DFT results

ScNiP (Pnma), r2SCAN structure, axes b < a < c by r²SCAN (remark: its Fermi surface is small, so slight doping could change this greatly) -> average carrier speed at the Fermi level 3.10 ×10⁵ m/s
bare W(110) slab, F atom (bonded to Mo, and to W of the surface; one of 2 alike) of intact adsorbed MoF6, θ = 0.88 nm⁻² by r2SCAN ΔSCF on r2SCAN+rVV10 geometries (remark: its lab check passed, but had no case like this; partly dissociated, with a bond stretched by over 18%; at best metastable, as a reacted form is lower; may include a change of magnetic state) -> F 1s core-level binding energy (CLBE, Fermi-level reference, aligned to one measured peak) 684.16 eV
tetragonal (P42/nmc) HfO2, clamped to the polar phase's (011) plane at -3% biaxial strain, in its own lowest orientation by r2SCAN+rVV10 (remark: the tetragonal cell is distorted, and is tetragonal only on average) -> mean Hf charge state from Bader partitioning, positive for electron loss 2.72 e, mean O charge state from Bader partitioning, positive for electron loss -1.36 e
clean TiN(100) surface, C atom (bonded to 3 H and C) of intact adsorbed BuOH, θ = 0.86 nm⁻² by r2SCAN+rVV10 -> shortest C–H bond length 1.09 angstrom, maximum bond distance r_max(C–H) 1.10 angstrom, C–C bond length 1.52 angstrom, height z (z = 0 at the top heavy atom of the adsorbate-free surface) 3.3 angstrom
gaseous TaFCl2, name: dichlorofluorotantalum by CCSD(T)//ωB97X-D3(BJ) (remark: not checked against measurements) -> vertical detachment energy of the anion 1.53 eV
an isolated pair of neutral Rh and Ag atoms, lowest electronic state found, head-on collision, by centre-of-mass energy by scalar-relativistic CCSD(T) (remark: not checked against measurements) -> distance of closest approach at 1 eV 1.995 angstrom, distance of closest approach at 3 eV 1.886 angstrom, distance of closest approach at 10 eV 1.680 angstrom, distance of closest approach at 30 eV 1.446 angstrom, distance of closest approach at 100 eV 1.176 angstrom, distance of closest approach at 300 eV 0.929 angstrom
amorphous SiO₂ surface with 4.1 F atoms per nm², reaction F* + RuO4 → RuO4F* (bound by one of its O in the place of that F), 1.45 nm² surface unit cell by r2SCAN+rVV10 (remark: one patch of a glass that a learned potential made; the product is barely a minimum; the slab has a lower form) -> bond distance of the new Ru-F bond in the final state 1.92 angstrom, bond distance of the new O-Si bond in the final state 1.62 angstrom
H interstitial at the coincidence-lattice interface between Al₃Sc(111) and Ru(0001), solute coverage 1 atom per 0.87 nm², 3:13 coincidence cell, 16.1° rotation, Ru strained 2.7% and 2.7% by RPBE (remark: the same calculation in r2SCAN missed its lab check; an idealized interface, with no sites tried inside the Ru; the conductor would break within itself first) -> change in ideal work of separation per segregant atom, Rice-Wang thermodynamic model, segregant on the Ru fracture surface (negative if embrittling) -0.70 eV